DFT results

Q: What does DFT-PBEsol give for Cs3AsO4 (Imm2) (remark: doubtful)?
A: The directional harmonic mean hole mass ⟨1/m$_h$*⟩⁻¹ is 4.140 m0.